Simulation summary

Formula	Functional	Remark	Result
Ni2Ge(001) (Pnma)/ZnWO4(110) (P2/c) junction	r2SCAN+rVV10	this method failed a lab check: work of separation	interfacial work of separation 1.41 J/m^2
P63/mmc AuSn(10-10) on Pmc21 AlInN2(010) [wurtzite (10-10)]	r2SCAN+rVV10	this method failed a lab check: work of separation	interfacial work of separation 1.86 J/m^2
P-4m2 AlInP2(100) [zincblende (110)] on I-42d AgInS2(110)	r2SCAN+rVV10	-	interfacial work of separation 1.71 J/m^2; minimum distance across the interface 2.28 Å; interface dipole barrier 0.00 eV
Cmcm ZrSi2(001) on P6/mmm HfB2(10-11)	r2SCAN+rVV10	-	interfacial work of separation 2.88 J/m^2; minimum interfacial distance 2.05 Å; junction contact potential 0.08 eV
P21/c La2SiO5(10-1) on Fm-3m ZrO2(110)	r2SCAN+rVV10	-	interfacial work of separation 1.49 J/m^2; minimum interfacial distance 2.02 Å; potential step due to the interface dipole 0.31 eV
ZnGa2Te4(100) (I-4)/BaZrN2(001) (P4/nmm) junction	r2SCAN+rVV10	-	interfacial work of separation 0.55 J/m^2; minimum interfacial distance 2.17 Å; potential step due to the interface dipole 3.26 eV
Pm-3m FeCo(110) on Pm-3m ErMg(100)	r2SCAN+rVV10	-	interfacial work of separation 3.22 J/m^2; minimum interfacial distance 2.53 Å; junction contact potential 1.87 eV
ZnWO4(111) (P2/c)/ZrO2(11-1) (P21/c) junction	r2SCAN+rVV10	-	interfacial work of separation 1.63 J/m^2; minimum interfacial distance 1.97 Å; potential step due to the interface dipole 0.83 eV
Ba2TiSi2O8(100) (P4bm)/WSe2(0001) (P63/mmc) junction	r2SCAN+rVV10	-	interfacial work of separation 0.27 J/m^2; minimum interfacial distance 2.96 Å; potential step due to the interface dipole -0.36 eV
LaNbO4(110) (C2/c)/Rb2O(100) (Fm-3m) junction	r2SCAN+rVV10	-	interfacial work of separation 1.51 J/m^2; minimum interfacial distance 2.20 Å; potential step due to the interface dipole 2.56 eV
P63/mmc BN(0001) on Pnma Sb2S3(100)	r2SCAN+rVV10	-	interfacial work of separation 0.25 J/m^2; minimum interfacial distance 3.15 Å; potential step due to the interface dipole -0.11 eV
Zn(0001)/Si-terminated W5Si3-type Mo5Si3(110)	r2SCAN+rVV10	-	interfacial work of separation 1.79 J/m^2; Wad (capped at 2γ_metal) 1.15 J/m^2; Young's contact angle 0 °; interfacial distance 1.96 Å